r2SCAN on HSE06 geometries gives a Li–Mg defect pair (Li_{Ga}–Mg_{Ga}) in GaN (charge -1, spin 1, about Cs symmetry, nucleus: Li with 4 N at 1.93 to 2.27 Å, part of the defect, 2.19 Å from the atom with the most spin) an isotropic ⁷Li hyperfine coupling a of -7.41 MHz, an axial ⁷Li hyperfine coupling b (A∥ = a + 2b) of -1.49 MHz, a quadrupole coupling eQVzz/h of ⁷Li of 0.35 MHz and a net spin on the atom (in its Voronoi cell) of 0.055 electrons. HSE06 gives an Ag–Li defect pair (Ag_{Zn}–Li_{i}) in ZnO (charge +1, spin 1/2, about Cs symmetry, nucleus: Li with 3 O at 1.83 to 1.95 Å, 5 Zn at 2.42 to 2.59 Å and 1 Ag at 2.60 Å, part of the defect, 2.6 Å from the atom with the most spin) an isotropic ⁷Li hyperfine coupling a of -1.76 MHz, an axial ⁷Li hyperfine coupling b (A∥ = a + 2b) of -0.70 MHz, a quadrupole coupling eQVzz/h of ⁷Li of -0.31 MHz, a field-gradient asymmetry η of 0.37 and a net spin on the atom (in its Voronoi cell) of -0.004 electrons. PBEsol on HSE06 geometries predicts that Li on Ga's site in β-Ga2O3 [C2/m] (charge +1, spin 3/2, on the Ga site with 4 O at a mean 1.84 Å, about Cs symmetry, nucleus: Li with 4 O at 1.81 to 1.93 Å, part of the defect, 1.93 Å from the atom with the most spin) (remark: the ground state is unsure) has an isotropic ⁷Li hyperfine coupling a of -2.52 MHz, an axial ⁷Li hyperfine coupling b (A∥ = a + 2b) of -0.53 MHz, a quadrupole coupling eQVzz/h of ⁷Li of 0.15 MHz and a net spin on the atom (in its Voronoi cell) of -0.008 electrons. PBEsol on HSE06 geometries predicts that Li on Al's site next to interstitial H in wurtzite AlN [P63mc] (charge 0, spin 1/2, about Cs symmetry, nucleus: Li with 1 H at 1.83 Å, 4 N at 1.88 to 2.26 Å and 3 Al at 2.50 to 2.62 Å, part of the defect, 2.1 Å from the atom with the most spin) has an isotropic ⁷Li hyperfine coupling a of -8.50 MHz, an axial ⁷Li hyperfine coupling b (A∥ = a + 2b) of 3.10 MHz, a quadrupole coupling eQVzz/h of ⁷Li of 0.38 MHz and a net spin on the atom (in its Voronoi cell) of 0.032 electrons.